DFT results

MgTiOs2 (Cmmm) was studied in r2SCAN+SOC, where its DOS within ~0.4 eV of EF equals 0.845 states/eV per atom.

The V_Ge⁰ defect (site 3 of 8) in ordered Sn₀.₂Ge₀.₈ (Cm) (30 atoms per supercell) was studied in hybrid DFT (HSE06) (remark: doubtful: a label or description may not fit the structure that was computed), where its DOS within ~0.4 eV of EF equals 0.180 states/eV per atom.

Within MVS, the V_In⁰ defect in PdAu₂In (P4/mmm) (32 atoms per supercell) is found to have a DOS within ~0.4 eV of EF of 0.336 states/eV per atom.

Within hybrid DFT (HSE06), Ir8SiO15 (P1) (middle pair) is found to have a DOS within ~0.4 eV of EF of 0.425 states/eV per atom.

The Nb_Ru⁰ defect in NbRuIr₂ (P4/mmm) (32 atoms per supercell) was studied in DFT-PBEsol, where its DOS within ~0.4 eV of EF equals 0.694 states/eV per atom.

Hf₃Zr₂Se₆Te₄ (P3m1) was studied in optB88-vdW, where its DOS within ~0.4 eV of EF equals 0.233 states/eV per atom.

The Br_C defect in Ni₃C (R-3c) (1-in-8 replacement) was studied in N12, where its DOS within ~0.4 eV of EF equals 0.597 states/eV per atom.

Within DFT (r2SCAN), Ba₂SrAlO (P4/mmm) is found to have a DOS within ~0.4 eV of EF of 0.655 states/eV per atom, an arithmetic mean of the Voigt and Reuss shear moduli of 21.39 GPa, an E_Hill of 53.69 GPa, a second-order elastic constant C11 of 59.72 GPa, a second-order elastic constant C12 of 16.00 GPa and a second-order elastic constant C13 of 29.11 GPa.

Within optB88-vdW, the Mo_W defect (site 1 of 2) in TaW₄N₅ (Cm) (1-in-12 replacement) is found to have a DOS within ~0.4 eV of EF of 0.469 states/eV per atom.

AuSnSb (P2₁3) was studied in DFT-PBEsol, where its DOS within ~0.4 eV of EF equals 0.371 states/eV per atom.

Pd₇SeTe₈ (C2/m) (middle pair) was studied in hybrid DFT (HSE06), where its DOS within ~0.4 eV of EF equals 0.431 states/eV per atom.

Within DFT-PBEsol, Ti substituting for Ru in BiRuF6 (R-3) (1 in 4) is found to have a DOS within ~0.4 eV of EF of 0.595 states/eV per atom and a maximum atom-resolved spin moment of 0.540 μ_B.

Within DFT-PBEsol, Cd substituting for Sb (site 3 of 3) in La4Ni3Sb8 (Fmm2) (1 in 16) is found to have a DOS within ~0.4 eV of EF of 0.588 states/eV per atom.

Within DFT-PBEsol, Co substituting for Fe in CaRuFeSi2 (I-4m2) (1 in 5) (remark: doubtful: the average over energy may be far from the value at the Fermi level itself, and can even change the other way) is found to have a DOS within ~0.4 eV of EF of 0.710 states/eV per atom.

Within DFT-PBEsol, the Sb_Sn defect in In₃SnBi (P-1) (1-in-6 replacement) is found to have a DOS within ~0.4 eV of EF of 0.458 states/eV per atom.

A neutral H interstitial in Ba2SrAg6 (P-31m) (27-atom cell) was studied in DFT-PBEsol, where its DOS within ~0.4 eV of EF equals 0.387 states/eV per atom.

IrRh₅Al₆ (C2/m) was studied in DFT (r2SCAN), where its DOS within ~0.4 eV of EF equals 0.312 states/eV per atom.

Within DFT (r2SCAN), CoPdNi₂ (Cm) is found to have a DOS within ~0.4 eV of EF of 1.052 states/eV per atom, a spin polarization ratio near the Fermi energy of -67.39 % and a maximum atom-resolved spin moment of 2.077 μ_B.

Within SG4, SrCa2PdAl3Ge2 (Amm2) is found to have a DOS within ~0.4 eV of EF of 0.405 states/eV per atom and a ΔE_mix vs. P-62m Ca₃PdAl₃Ge₂ and P-62m Sr₃PdAl₃Ge₂ of 5.226 meV per atom.

PdF₃ (P321) was studied in hybrid DFT (HSE06) (remark: doubtful), where its DOS within ~0.4 eV of EF equals 0.240 states/eV per atom.

Within BEEF-vdW, the Ga_Cu defect in infinite-layer CaCuO₂ (1-in-8 replacement) is found to have a DOS within ~0.4 eV of EF of 0.161 states/eV per atom.

The Hg_In defect in InBi (P-6m2) (1-in-18 replacement) was studied in DFT (r2SCAN) (remark: doubtful: the cells may differ in a second way, such as a distortion that only some of them made, so their differences needn't come from the stated change), where its DOS within ~0.4 eV of EF equals 0.458 states/eV per atom.

Within hybrid DFT (HSE06), the Nb_W defect (next to 1 Ge and 9 Si) in W₃MoGeSi₇ (Imm2) (1-in-9 replacement) is found to have a DOS within ~0.4 eV of EF of 0.138 states/eV per atom.

Within SG4, YRhPtSi₂ (P4/nmm) is found to have a DOS within ~0.4 eV of EF of 0.373 states/eV per atom.